Computed values

Task: estimate the optB88-vdW//rev-vdW-DF2 result for the reaction tmeda* → CH3N(CH2)CH2CH2N(CH3)CH3* + H* on Al/Co-terminated CoAl(110) (tmeda: tetramethylethylenediamine) (remark: the same calculation in rev-vdW-DF2 missed its lab check).
Answer: reaction barrier measured from the adsorbed reactant 0.75 eV and apparent activation energy relative to the gas-phase reactant -0.74 eV

Q: What does rev-vdW-DF2 give for the surface reaction Si$_3$H$_8$_ads → SiH$_3$SiH$_2$_ads + SiH$_3$_ads on NiSi$_2$(111), Si termination (remark: this method missed its lab check)?
A: The reaction barrier measured from the adsorbed reactant is 0.84 eV and the apparent activation energy relative to the gas-phase reactant is 0.30 eV.

Task: estimate the rev-vdW-DF2 result for the reaction Al(Cp)* → Al* + (Cp)* on Al-terminated RuAl(100) (remark: this method missed its lab check; DFT didn't follow the whole path).
Answer: reaction barrier measured from the adsorbed reactant 0.29 eV and apparent activation energy relative to the gas-phase reactant -0.60 eV

Task: estimate the RPBE//rev-vdW-DF2 result for the surface reaction SiCl$_2$I(a) → SiCl$_2$(a) + I(a) on the Si termination of hexagonal MoSi$_2$(10$\bar{1}$1) (remark: the surface itself rearranges).
Answer: reaction barrier measured from the adsorbed reactant 0.09 eV